crystal, system, method, remark, result
hydroxylated (-111)-oriented monoclinic HfO2 surface with 2.3 × 10¹⁴ terminal and 2.3 × 10¹⁴ bridging OH per cm², "band of the antisymmetric deformation of CH3 bonded to Al and Hf (the lower in wavenumber of 2 such; one mode per cell) at the reacting site after the step O-H* + AlMe3 → O-AlMe2* + CH4, cell area 1.3 nm²", rev-vdW-DF2, such values missed their lab check in r2SCAN+rVV10; the product may have lower forms, harmonic wavenumber 1360 cm-1
α-cristobalite SiO2(101) with 2.4 OSiMe3 and 2.4 OH per nm², "Cl atom (bonded to Mo; accepting an H bond from O; one of 2 alike) of intact adsorbed MoCl5, coverage 0.61 per nm²", HSE06 ΔSCF on r2SCAN+rVV10 geometries, "its lab check passed, but had no case like this; one of several forms of this termination", "core-level Cl 2p3/2 binding energy (from the vacuum level of the adsorbate-free surface, calibrated to one measured line) 203.77 eV"
H/Mo(110) at a coverage of 21.5 atoms/nm², "recoil ejection of H from the surface, outward normal impulse on an outermost hydrogen atom bound to the surface via 2 molybdenum neighbors, 0.84 nm² simulation cell at 0 K", r2SCAN molecular dynamics, "this method missed its lab check on differences between elements' cohesive energies; from the kinematics of one elastic head-on hit from behind, so not a sputtering threshold", minimum He ion energy to give the threshold recoil 4.13 eV; minimum Ne ion energy to give the threshold recoil 14.7 eV; minimum Ar ion energy to give the threshold recoil 27.7 eV; minimum Kr ion energy to give the threshold recoil 56.6 eV; minimum Xe ion energy to give the threshold recoil 87.9 eV; minimum electron energy to give the threshold recoil 1.22 keV
CFO on O/Ru(0001) at an O precoverage of 9.8 atoms/nm², surface cell area 1.02 nm², optB88-vdW//rev-vdW-DF2, the same calculation in rev-vdW-DF2 missed its lab check on clean surfaces, "formation energy (against H2O(g), CH4(g), HF(g) and H2(g)) 1.92 eV"